Simulation summary

crystal & space group & system & theory & remark & surface energy [J/m²] \\
\hline
ReIrSi2 & P21 & (101) surface & r2SCAN meta-GGA & - & 2.05 \\
HgAs$_{2}$O$_{6}$(11$\bar{2}$0) & P$\bar{3}$1m & - & r2SCAN+rVV10 & - & 0.94 \\
Ti$_{3}$Si(0001) & P6$_{3}$/mmc & - & r2SCAN meta-GGA & - & 2.07 \\
Al23VTe14S22 & P1 & (100) surface & r2SCAN+rVV10 & - & 0.62 \\
antiperovskite InLa$_{3}$N(211) & - & - & DFT (PBEsol) & - & 1.09 \\
Ga$_{2}$Ni(100) & Im$\bar{3}$m & no spin & r2SCAN meta-GGA & perhaps lowered by a distortion & 1.08 \\
Ta$_{2}$Zr$_{4}$BeBr$_{12}$(110) & P$\bar{1}$ & - & r2SCAN+rVV10 & - & 0.23 \\
Pd$_{9}$La$_{8}$Se$_{12}$(112) & I$\bar{4}$2d & - & r2SCAN meta-GGA & - & 0.70 \\
Ta$_{11}$TiHfBi$_{3}$O$_{36}$(101) & P1 & - & r2SCAN meta-GGA & - & 0.89 \\
W$_{2}$BiSe$_{4}$Br$_{3}$(10$\bar{1}$2) & P312 & - & r2SCAN meta-GGA & may be polar & 0.41 \\
GaInZnON$_{2}$(010) & Cc & - & r2SCAN meta-GGA & - & 1.44 \\
K3Ni2TaO6 & C2/m & (131) surface & r2SCAN+U & - & 0.55 \\